Simulation summary

Task: estimate the PET-OMat-S (machine-learned potential) result for Ta at the vanadium position (Ta_V) (site 2 of 3) in V3RuNi3Si5 [R3m] (substituted fraction x = 1/9).
Answer: substitutional energy -0.03 eV

Q: What does LDA give for the NiZnAs (001) surface [P4/nmm] (d_slab = 22.1 Å) (remark: doubtful: it includes the strain energy of another functional's geometry)?
A: The surface energy per unit area is 1.13 J m-2.